Computed values

1. (101) wall between head-to-tail 90° domains in the polar o-phase (Pca21) of ZrO2, a twin that exchanges a and c, by the operation (c,-b,a): LDA on r2SCAN+rVV10 geometries (remark: not checked against measurements) domain wall energy 562.2 mJ/m², DW motion barrier for a uniform one-step displacement of the whole wall, O confined to its cation tetrahedron 40.1 mJ/m²
2. (100) 180° domain wall in orthorhombic Pca21 HfO2, keeping the tetragonal pattern, polar layers in register, biaxial ε = -3% transverse to the polar axis: DFT-r2SCAN (remark: not checked against measurements) domain wall energy 325.7 mJ/m², DW motion barrier for a uniform one-step displacement of the whole wall, O confined to its cation tetrahedron 74.5 mJ/m², change in polarization across the wall, with oxygen staying in its cation tetrahedron 124.2 μC/cm2